1. tetragonal Ag2 Al1 Ti1 in P4/mmm: DFT (PBEsol) net magnetization 0.24 μ_B/atom
2. monoclinic Co1 In3 Pd4 in P2/m, +1.6% (001) biaxial strain: DFT (PBEsol) net magnetization 0.00 μ_B/atom
3. rhombohedral Co5 Ni2 Pd1 in R3m, external pressure of 10 GPa: SOGGA net magnetization 1.21 μ_B/atom
4. tetragonal Eu2 Hg1 Se1 Te2 in I4/mmm: DFT (r2SCAN) net magnetization 2.24 μ_B/atom
5. TiNb3S4Se4 in P3m1, at 3 GPa: r2SCAN+D3(BJ)-ATM net magnetization 0.21 μ_B/atom
6. rhombohedral Al4 Gd1 Ge2 Pt1 in R-3m: DFT (r2SCAN) net magnetization 0.89 μ_B/atom
7. orthorhombic Hf2 O8 Ta1 Ti1 in C222: DFT (r2SCAN) net magnetization 0.08 μ_B/atom
8. tetragonal Ge1 Mn3 Te4 in I-42m, at the lattice parameters of Cu<sub>3</sub>GeTe<sub>4</sub>: DFT (r2SCAN) net magnetization 1.64 μ_B/atom
9. orthorhombic Ir1 Mn5 in Cmmm: PBEsol+SOC net magnetization 0.00 μ_B/atom
10. rhombohedral Ag2 Al2 Co1 in R3m, ferromagnetic: DFT (r2SCAN) net magnetization 0.31 μ_B/atom
11. trigonal S7 Te1 V1 W3 in P3m1: optB86b-vdW net magnetization 0.07 μ_B/atom
12. tetragonal Al1 Mn1 in P4/mmm, 120° spiral spin structure: DFT (r2SCAN) net magnetization 0.00 μ_B/atom
13. tetragonal Fe3 Ni12 Pt1 in P4/mmm: DFT (r2SCAN) net magnetization 1.14 μ_B/atom
14. hexagonal C3 Cr1 Ti1 W1 in P-6m2, ordering with P-6m2 symmetry, 0% of pairs unlike: DFT (r2SCAN) net magnetization 0.03 μ_B/atom
15. Ni6CuAu in P2/m: N12 net magnetization 0.33 μ_B/atom
16. trigonal Ge1 Mn2 Rh3 in P-3m1, external pressure of 6 GPa: rVV10 net magnetization 1.50 μ_B/atom
17. tetragonal Fe5 Mn4 Zr1 in P4/mmm, external pressure of 6 GPa: DFT (PBEsol) net magnetization 0.97 μ_B/atom
18. orthorhombic Fe3 Ni1 in Immm, external pressure of 2 GPa: DFT (PBEsol) net magnetization 2.09 μ_B/atom
19. hexagonal Co3 Ni1 in P-6m2, external pressure of 8 GPa: optB86b-vdW+SOC net magnetization 1.33 μ_B/atom
20. orthorhombic CuGeO<sub>3</sub>: rev-vdW-DF2 net magnetization 0.19 μ_B/atom
21. orthorhombic Au1 Cs1 Te3 U1 in Cmcm: hybrid DFT (HSE06) net magnetization 0.33 μ_B/atom
22. tetragonal Cr1 P1 Pt5 in P4/mmm, ↑↓↑↓ spin stacking of (110) planes: r2SCAN-L net magnetization 0.00 μ_B/atom
23. La2Ni2O5 in C2/c, at 6 GPa: TM net magnetization 0.21 μ_B/atom
24. CuC4N6 in P42/mnm, tetragonal, in the MnC4N6 lattice: PBEsol+SOC net magnetization 0.09 μ_B/atom
25. orthorhombic Co12 Mo1 Ta1 Ti2 in Fmm2: DFT (PBEsol) net magnetization 0.47 μ_B/atom
26. Fe3As2O8 in P-1, -2% biaxial strain in the (001) plane: hybrid DFT (HSE06) net magnetization 0.92 μ_B/atom
27. Zr4FeN2 in Cmcm, spins ferromagnetic: hybrid DFT (HSE06) net magnetization 0.16 μ_B/atom
28. rhombohedral Bi1 Ca2 O6 Os1 in R-3: PBEsol+SOC net magnetization 0.25 μ_B/atom
29. FeCo5Mg2 in I4/mmm: DFT (PBEsol) net magnetization 1.15 μ_B/atom
30. trigonal Ge2 Pb2 Ti1 V3 in P3m1: r2SCAN+rVV10 net magnetization 0.48 μ_B/atom
31. trigonal ordered MnSe<sub>0.5</sub>Te<sub>0.5</sub> in P3m1: r2SCAN+rVV10 (remark: not the ground state) net magnetization 2.50 μ_B/atom
32. Fe3Ge in Pm-3m: SCAN+rVV10 net magnetization 1.93 μ_B/atom [measured: saturation moment per atom 1.65 μB (cubic L1_2 (ε1), 0 K)]